DFT results

compound & space group & system & functional & largest lasting moment of a d shell in the paramagnet [μB] & largest instantaneous moment of a d shell [μB] & mass enhancement of the quasiparticles \\
\hline
AlGaVZn & Pmm2 & 2/2 superlattice & PBEsol+DMFT & 0.501 & 2.005 & 1.457 \\
VW3 & Immm & - & PBEsol+DMFT & 0.085 & 1.784 & 1.072 \\